DFT results

When the gas-phase dissociation Zr(OMe)4(CO) → Zr(OMe)3(CO) + OCH3 is calculated with B2GP-PLYP-D3(BJ)//ωB97X-D3(BJ) (remark: not checked against measurements), the bond dissociation energy at 0 K is 4.47 eV.

When H trapped at a vacancy of N in TiN (Fm-3m) is calculated with RPBE on rescaled r2SCAN geometries (remark: not checked against measurements), the log₁₀(N_vac/N_host) for a trapped H fraction of 0.5 at T = 100 °C is -37.0, the log₁₀(N_vac/N_host) for a trapped H fraction of 0.5 at T = 400 °C is -20.5 and the log₁₀(N_vac/N_host) for a trapped H fraction of 0.5 at T = 800 °C is -12.8.

When N on S's site beside a vacancy of S in the same plane in free-standing monolayer 2H-MoS2 is calculated with dielectric-dependent range-separated hybrid r2SCAN (remark: such values missed their lab check), the (+/0) level relative to the valence band maximum is 0.29 eV, the (+/0) level's depth below the conduction band minimum is 2.47 eV, the defect level ε(+1/0) with respect to the vacuum level is -6.37 eV, the (0/-) level relative to the valence band maximum is 1.29 eV, the (0/-) level's depth below the conduction band minimum is 1.46 eV and the defect level ε(0/-1) with respect to the vacuum level is -5.37 eV.

When L12 LaPb3 (Pm-3m) (r2SCAN structure) is calculated with PBEsol, the ballistic conductance per unit area across the (001) plane is 0.708 ×10¹⁵ S/m², the ballistic conductance per unit area across the (110) plane is 0.692 ×10¹⁵ S/m² and the ballistic conductance per unit area across the (111) plane is 0.681 ×10¹⁵ S/m².

We ran rev-vdW-DF2 on SiMe3F adsorbed on bare Ir(111) (not dissociated, surface concentration 0.98E14 cm-2) (remark: the same calculation in r2SCAN+rVV10 missed its lab check) and found that its E_ads (negative for stable adsorption) is -0.40 eV.

We ran r2SCAN on an H atom (neighbours Zn at 1.72 Å (which has 3 O); nearest O at 2.41 and 2.43 Å) with the most spin in its sphere at an O vacancy holding two H (charge +1; as two H on metals; the missing O was bonded to 2 Ga and 1 Zn; nearest metals Ga at 1.7 Å, Zn at 1.8 Å, Ga at 2.9 Å, Zn at 3.5 Å and Zn at 3.5 Å) in Ga-Zn-O in the amorphous phase (Ga:Zn at. ratio 1:5) (remark: a learned potential made the glass; this form is never the stable one in HSE06) and found that its A_iso(¹H) is 829 MHz, its principal value of A(¹H) with the smallest magnitude is 828 MHz, its principal ¹H hyperfine coupling constant of intermediate magnitude is 829 MHz and its ¹H hyperfine coupling tensor principal component (largest in magnitude) is 831 MHz.

We ran rev-vdW-DF2 on the reaction Ni(iPr-amd)2* → Ni(CH3CH(CH3)NC(CH2)NCH(CH3)CH3)(iPr-amd)* + H* on Ni/Si-terminated NiSi(111) precovered with 2.6 Si per nm² (1.54 nm² cell, iPr-amd: N,N'-diisopropylacetamidinate) (remark: this method missed its lab check on clean surfaces' barriers; the clean surface was searched harder than the layer; it binds differently on the clean surface) and found that its ETS(covered) − ETS(clean), both relative to the gas phase is 1.56 eV.

When the reaction HfCp2Me2 → Hf(C5H5)2Me* + Me* (HfCp2Me2 = bis(cyclopentadienyl)dimethylhafnium) at a full inhibitor layer of butanal (bound by butanal → C4H7O* + ½ H2; 4.0 per nm²) on clean W(110) (in-plane cell area 1.48 nm², pressure of the gas 10 Pa) is calculated with transition-state theory on r2SCAN+rVV10 (remark: not checked against measurements; from a constrained structure, not a true saddle; other bonds change too; the inhibitors move aside, over an unknown barrier; the top may be a constrained point on the way into the layer; with estimated vibrations), the kB T² d ln k/dT for the reaction from the adsorbed state at 250 °C is 0.27 eV, the lg(A/s⁻¹) for the forward reaction of the adsorbed reactant, T = 250 °C is 12.1, the log10 of the surface reaction rate constant relative to the adsorbed state, k in s⁻¹, T = 250 °C is 9.4 and the lg of the reactive collision probability at the surface at 250 °C is -4.5.

We ran harmonic transition-state theory on RPBE//rev-vdW-DF2 on the elementary step CHOH* + * → COH* + H* on tetragonal WSi₂(112) with Si termination and found that its log10 of the backward rate constant in site⁻¹ s⁻¹ at 300 °C and unit coverages is 3.2.

We ran ωB97M-V/SMD//B3LYP-D4 on the second intermediate in the aqueous cleavage of the Si-O bond of Si(OSiH3)2(CH3)-OSiH3 (a cluster model of a low-k organosilicate) by HF with HCl (3 further explicit waters, etchant at 1 mol/L, its parts already together, associative path; at this point: adduct) and found that its Wiberg bond order between the central Si and the leaving O is 0.30, its IAO charge on the central Si atom is 1.82 e, its leaving O atom charge (IAO) is -0.85 e and its Wiberg index of the Si–F bond just formed is 0.52.

We ran PBE0-D3(BJ) on the gas-phase reaction SnCl → Sn + Cl (remark: spin-orbit coupling is treated only roughly) and found that its Sn-Cl bond length to the leaving ligand in the reactant is 2.369 angstrom, its total Mayer-Wiberg bond order to the leaving ligand is 1.02, its inverse compliance constant of the breaking bond is 193 N/m, its q_Bader(LG), reactant (LG = leaving group) is -0.62 e and its electronic dissociation energy to frozen fragments is 386 kJ/mol.

We ran r2SCAN+rVV10 on planar-constrained hexagonal h-Al₀.₆₇Sc₀.₃₃N with 16.7% of the cations replaced by Lu (σ = 0, single SQS configuration, Al₂₄Sc₁₆Lu₈N₄₈) and found that its volume per cation site is 23.77 Å³ and its c/a ratio is 1.259.

When adsorbed Br₂ on bare Mo(110) (coverage 0.89 per nm², reacted: split into 2 × Br (on Mo), 1 Br-Br bond opened) is calculated with r2SCAN+rVV10, the dispersion component of the adsorption energy from the nonlocal correlation functional is -0.40 eV.

We ran PBEsol on rescaled r2SCAN geometries on a free-standing 0.47 nm thick (10-10) film of Os (P63/mmc) (4 atomic layers, both faces Os-terminated and cut 0.79 Å above the next layer) and found that its DOS at EF is 1.13 states/(eV atom).

When the gas-phase ion-pair formation e⁻ + AsMe2(SMe) → AsMe(SMe)⁺ + CH3⁻ + e⁻ is calculated with r2SCAN-D4//ωB97X-D3(BJ) (remark: not checked against measurements), the Eth (thermochemical, 0 K) is 9.60 eV.

When the NH₃* + Cl* → NH₂* + HCl* step on the (100) surface of CoSi with mixed Co/Si termination is calculated with RPBE//rev-vdW-DF2 (remark: not checked against measurements), the ΔrE for separately adsorbed species is 1.01 eV.